Simulation summary

SiCl4 adsorbed on the Mo(321) surface was studied in optB88-vdW//rev-vdW-DF2 (remark: the same calculation in rev-vdW-DF2 missed its lab check on binding energies; some starts fell apart, so it may be short-lived), where its harmonic free energy of adsorption at 10 Pa and 200 °C equals 0.31 eV, its harmonic free energy of adsorption at 10 Pa and 300 °C equals 0.53 eV and its harmonic free energy of adsorption at 10 Pa and 400 °C equals 0.76 eV.